When rhombohedral In-Sn-Bi compound InSn₂Bi (R3m) is calculated with r²SCAN+rVV10, the Bi quadrupolar coupling magnitude is 297 MHz and the highest-frequency Bi NQR line is 49.5 MHz.
We ran DFT (r2SCAN) on rhombohedral Ca-La-Ag compound CaLa₂Ag₉ (R3̄m) and found that its La quadrupolar coupling magnitude is 23.9 MHz and its highest-frequency La NQR line is 5.12 MHz.